Simulation summary

SevenNet-0 (machine-learned potential) run on tetragonal Zn3CoN [P4/mmm], +1% uniaxial strain parallel to [001] finished: volume = 12 Å³/atom
DFT-PBEsol run on hexagonal HfZrGeN [P-6m2] finished: resistivity at 300 K = 18 μΩ cm
HISS+SOC run on monoclinic Zr4CN3 [Pm] finished: density of states within about 0.2 eV of the Fermi level = 0.296 states/eV per atom
DFT-PBEsol run on monoclinic ordered Cd0.25Zn0.75Se0.25S0.5Te0.25 [Cm] finished: volume = 23 Å³/atom
DFT-r2SCAN run on K2AlGaTe4 [I-42m] (remark: without LO-TO splitting) finished: highest zone-center phonon = 317 cm-1
GLLB-SC run on BSe [Fmm2] finished: calculated smallest direct gap = 4.190 eV
DFT-PBEsol run on V2CGe [P63/mmc], at 9 GPa finished: volume = 11 Å³/atom
DFT-r2SCAN run on Ba3SeTe2 [P-3m1] finished: lowest optical phonon at the zone centre (negative if imaginary) = 54.77 cm⁻¹, mean lattice thermal conductivity at 300 K = 4.488 W/(m K), lattice thermal conductivity across the c axis at 300 K = 4.305 W/(m K), lattice thermal conductivity along the c axis at 300 K = 4.854 W/(m K), mean lattice thermal conductivity at 300 K with a single isotope of each element = 4.576 W/(m K)